First-principles data

Mo4GeSn3 (P-43m) by BLYP → density of states within about 0.2 eV of the Fermi energy 0.737 states/eV per atom, spin polarization near EF 31.87 %, maximum spin magnetic moment on a single atom 1.458 μB
Ta4Cr3 (P6/mmm), +2.4% uniaxial strain along [0001] by r2SCAN → density of states within about 0.2 eV of the Fermi energy 0.720 states/eV per atom, strain energy per atom 8.837 meV atom⁻¹, stress along the uniaxial loading direction (positive for tension) 7.564 GPa